formula; system; method; remark; energy relative to bulk rutile (P42/mnm) and isolated HF at 0 K [meV per cation]; parent-crystal energy referenced to the bulk P42/mnm rutile phase [meV per cation]
brookite TiO₂(111) (Pbca, free-standing slab, 4 cation layers); indexed on a 9.2 × 5.4 × 5.1 Å cell, with 4 HF taken up on each face per 74 Å² cell; r2SCAN on r2SCAN+rVV10 geometries; "not checked against measurements; these methods wrongly put other TiO2 phases below rutile"; -138.1; -28.7